[r²SCAN+D3(BJ)] rhombohedral tungsten disulfide, sheared by +4.5% between the [1-100] and [11-20] axes: mean distance to the closest neighbouring atom = 2.387 Å, shortest bond length from W to its first coordination sphere = 2.387 Å, maximum distance from W to its first-shell neighbors = 2.424 Å
[r2SCAN meta-GGA] hafnium aluminum carbide (Hf2AlC) (R3m, No. 160), keeping the Hf2GaC lattice: mean distance to the closest neighbouring atom = 2.427 Å, Al-site bond length averaged over the 13 nearest neighbours = 3.147 Å
[r2SCAN meta-GGA] MgLa2TiO6 (C2/m), +2.4% uniaxial strain along [001], other dimensions held: mean distance to the closest neighbouring atom = 2.068 Å, shortest bond length from Ti to its first coordination sphere = 1.967 Å, maximum distance from Ti to its first-shell neighbors = 1.971 Å
[r2SCAN meta-GGA] Al-Ti-Ta compound AlTiTa (P4/nmm, No. 129), keeping the MgTiTa lattice: mean distance to the closest neighbouring atom = 2.908 Å, Al-site bond length averaged over the 13 nearest neighbours = 3.118 Å
[r2SCAN meta-GGA] Y2InCu3 (P4mm), on the lattice of Y2AgCu3: mean distance to the closest neighbouring atom = 2.710 Å, In-site bond length averaged over the 14 nearest neighbours = 3.159 Å
[r2SCAN meta-GGA] Li-Cu compound Li2Cu (P4/mmm, No. 123), keeping the Ag2Cu lattice: mean distance to the closest neighbouring atom = 2.631 Å, Li-site bond length averaged over the 12 nearest neighbours = 2.863 Å
[r2SCAN meta-GGA] LaCN2Br (P21/m), on the lattice of LaCN2Cl: mean distance to the closest neighbouring atom = 1.860 Å, Br-site bond length averaged over the 16 nearest neighbours = 3.291 Å
[r2SCAN meta-GGA] ordered Mg0.75Zn0.25O (Cmmm, No. 65), biaxially strained by +2% in the (001) plane, cell otherwise fixed: mean distance to the closest neighbouring atom = 2.123 Å, shortest bond length from O to its first coordination sphere = 2.108 Å, maximum distance from O to its first-shell neighbors = 2.176 Å
[r2SCAN meta-GGA] AgCdSeF (P4/nmm), on the lattice of AgPbSeF: mean distance to the closest neighbouring atom = 2.639 Å, Cd-site bond length averaged over the 4 nearest neighbours = 2.423 Å
[r2SCAN meta-GGA] ScSi (Cmcm), on the lattice of YSi: mean distance to the closest neighbouring atom = 2.746 Å, Sc-site bond length averaged over the 7 nearest neighbours = 3.001 Å
[r2SCAN meta-GGA] magnesium zinc oxide (MgZn2O3) (I4/mmm, No. 139), biaxially strained by +2.25% in the (001) plane, cell otherwise fixed: mean distance to the closest neighbouring atom = 2.120 Å, shortest bond length from Zn to its first coordination sphere = 2.128 Å, maximum distance from Zn to its first-shell neighbors = 2.175 Å
[r2SCAN meta-GGA] ordered In0.25Al0.75N (P3m1, No. 156), keeping the GaAl3N4 lattice: mean distance to the closest neighbouring atom = 1.856 Å, In-site bond length averaged over the 4 nearest neighbours = 2.044 Å
[r2SCAN meta-GGA] Pt-Ag compound Pt4Ag (I4/m, No. 87), keeping the Pt4Cu lattice: mean distance to the closest neighbouring atom = 2.721 Å, Ag-site bond length averaged over the 12 nearest neighbours = 2.747 Å
[r2SCAN meta-GGA] cadmium nickel silicide (Cd2Ni3Si) (R-3m, No. 166), keeping the Mg2Ni3Si lattice: mean distance to the closest neighbouring atom = 2.449 Å, Cd-site bond length averaged over the 16 nearest neighbours = 2.843 Å
[r2SCAN meta-GGA] ordered In0.75Ga0.25As0.25Sb0.75 (Pm, No. 6), keeping the In3GaPSb3 lattice: mean distance to the closest neighbouring atom = 2.652 Å, As-site bond length averaged over the 4 nearest neighbours = 2.639 Å
[HSE06+D3] H5NBr2 (Imm2, No. 44), keeping the H5NCl2 lattice: mean distance to the closest neighbouring atom = 1.260 Å, average first-shell bond length around the Br site = 1.723 Å
[r2SCAN meta-GGA] GaSb (R-3m), +2% uniaxial strain along [0001], other dimensions held: mean distance to the closest neighbouring atom = 2.589 Å, shortest bond length from Ga to its first coordination sphere = 2.498 Å, maximum distance from Ga to its first-shell neighbors = 2.681 Å
[r2SCAN meta-GGA] W2AlGaS8 (Cm), +4.5% shear strain between [010] and [100]: mean distance to the closest neighbouring atom = 2.316 Å, shortest bond length from Ga to its first coordination sphere = 2.313 Å, maximum distance from Ga to its first-shell neighbors = 2.500 Å
[r2SCAN meta-GGA] wurtzite beryllium telluride (P6_3mc, No. 186), biaxially strained by +1.5% in the (11-20) plane, cell otherwise fixed: mean distance to the closest neighbouring atom = 2.467 Å, shortest bond length from Te to its first coordination sphere = 2.467 Å, maximum distance from Te to its first-shell neighbors = 2.495 Å
[DFT (PBEsol)] Ni2Si3 (P63/mmc), on the lattice of Pt2Si3: mean distance to the closest neighbouring atom = 2.475 Å, Ni-site bond length averaged over the 8 nearest neighbours = 2.522 Å
[HSE06 hybrid DFT] strontium ruthenium zinc hydride (SrRuZnH6) (R3m, No. 160), keeping the SrRuCdH6 lattice: mean distance to the closest neighbouring atom = 1.809 Å, Zn-site bond length averaged over the 9 nearest neighbours = 2.384 Å
[r2SCAN meta-GGA] Li-Ba-Bi compound LiBaBi (P6_3/mmc, No. 194), keeping the LiBaSb lattice: mean distance to the closest neighbouring atom = 3.113 Å, Bi-site bond length averaged over the 3 nearest neighbours = 2.842 Å
[r2SCAN meta-GGA] ordered GaAs0.2Sb0.8 (Cm, No. 8), keeping the In5AsSb4 lattice: mean distance to the closest neighbouring atom = 2.753 Å, Ga-site bond length averaged over the 4 nearest neighbours = 2.801 Å
[r2SCAN meta-GGA] Nb-Ru-Pt compound NbRu2Pt (P4/mmm, No. 123), sheared by +3.38% between the [100] and [001] axes: mean distance to the closest neighbouring atom = 2.699 Å, shortest bond length from Ru to its first coordination sphere = 2.699 Å, maximum distance from Ru to its first-shell neighbors = 2.792 Å